## C-site vacancy in the interface region of SiO2 on a 4H-SiC(1-100) substrate, 3.7 Å into the 4H-SiC from interface 1, at a site bonded to 4 Si
TASK results
remark: one site in one model; the same calculation in HSE06 missed its lab check
position of the +2/+1 charge transition level relative to the valence-band maximum of 4H-SiC: 1.01 eV
position of the +1/0 charge transition level relative to the valence-band maximum of 4H-SiC: 1.31 eV
position of the 0/-1 charge transition level relative to the valence-band maximum of 4H-SiC: 2.51 eV
position of the -1/-2 charge transition level relative to the valence-band maximum of 4H-SiC: 2.48 eV